DFT results

compound & symmetry & system & functional & result \\
\hline
monoclinic CdSnGeZnO₄ & Pm, monoclinic & - & r2SCAN & static ε_r 17 \\
monoclinic Li₃BrICl & Cc, monoclinic & (100)-plane biaxial strain: -1.5% & PBEsol & cell volume per atom 25 A^3/atom \\
rhombohedral Al₃B₄N₇ & R3m, rhombohedral & P = 2.5 GPa & r2SCAN & volume change -0.898 % \\
triclinic CdAl₂SeTe₃ & P1, triclinic & - & r2SCAN & lattice constant a 6.129 angstrom; lattice parameter b 6.178 angstrom; cell length c 7.187 angstrom; mass per unit volume 4.757 g/cm³; average distance from each atom to its closest neighbor 2.549 angstrom; shortest center-to-vertex distance in the Te coordination polyhedron 2.629 angstrom \\